Calculated properties

crystal, symmetry, method, enthalpy of formation [eV/atom]
tetragonal TiNi4Si2, P42/mnm, DFT-r2SCAN, -0.56